{"formula": "Ta3B4", "sg": "Immm", "case": "(001) top surface, current along [100], single crystal with fully diffuse surfaces", "xc": "r²SCAN + a Boltzmann size-effect model", "remark": "not checked against measurements; its bulk resistivity comes from a calculation that missed its lab check", "thin-film resistivity at 295 K (5 nm thick) [μΩ cm]": 13.2, "thin-film resistivity at 295 K (10 nm thick) [μΩ cm]": 10.6, "thin-film resistivity at 295 K (20 nm thick) [μΩ cm]": 9.08}